Calculated properties

crystal  space group  method  D(E) averaged from about 0.4 eV below to about 0.4 eV above E_F [states/eV per atom]
HfZr4TiN6  Pm  DFT (r2SCAN)  0.343